Calculated properties

thermal ALD of Co on Co(0001) from CoCp2 and H$_{2}$O$_{2}$, doses: 10 Pa for 2 s then 100 Pa for 10 s, with 5 s purges; a mean-field microkinetic model on optB88-vdW//rev-vdW-DF2 (worse than guessing on published processes) (remark: this model missed its lab check; the model has no sink for the precursor's carbon, so any that stays limits growth; self-limited growth); net areal density of Co atoms added per cycle at 400 °C 2.1 atoms/nm²
thermal ALD cycle Co(Me-amd)2 → SiHCl$_{3}$ → H$_{2}$ for CoSi$_{2}$ on the Si-terminated (111) face of CoSi$_{2}$, doses: 10 Pa for 2 s then 100 Pa for 10 s then 100 Pa for 10 s, with 5 s purges, Me-amd: N,N'-dimethylacetamidinate; a mean-field microkinetic model on r2SCAN+rVV10//rev-vdW-DF2 (worse than guessing on published processes) (remark: this model missed its lab check; growth from the precursor alone may be false; the precursor already loosens a ligand as it lands; the model has no sink for the precursor's carbon, so any that stays limits growth; the precursor may be bound too weakly, as this method favours another spin; saturation is unsure, as dense layers rebuild the surface; no growth of CoSi2; that may be false, as this functional puts deposition too far uphill); net areal density of Co atoms added per cycle at 100 °C 0.017 atoms/nm²